Calculated properties

At the r2SCAN level, the (110) surface of BaSi2O5 (space group Pnma) (ending in O over O and SiO) shows an outward relaxation of surface O atoms relative to the slab center of -0.32 Å. At the r²SCAN with HSE06 band edges level, a F atom occupying an O lattice site in AlV$_{3}$O$_{9}$ (space group C2/c, No. 15) (site 8f at 0.17 0.04 0.85) (remark: further charges may be stable) shows a (+/0) CTL above the VBM of 2.78 eV and a donor ionization energy (+/0) of 1.12 eV.